Simulation summary

Q: What does hybrid DFT (HSE06) give for tetragonal CuGaSe2 in P4_2/m?
A: The density is 4.046 g/cm³, the mean distance to the nearest neighbour is 2.322 Å, the lattice constant a is 6.144 Å, the lattice constant c is 6.332 Å and the mean distance from the Cu site to its 2 nearest neighbours is 2.283 Å.
In the lab, CuGaSe2 (chalcopyrite, I-42d) shows a density of 5.56 g/cm³.

Q: What does hybrid DFT (HSE06) give for ZnSiAs2 in Pna21?
A: The density is 4.665 g/cm³, the mean distance to the nearest neighbour is 2.377 Å, the lattice constant a is 6.755 Å, the lattice constant b is 7.919 Å, the lattice constant c is 6.477 Å and the mean distance from the As site to its 2 nearest neighbours is 2.360 Å.
In the lab, ZnSiAs2 (chalcopyrite, I-42d) shows a density of 4.7 g/cm³.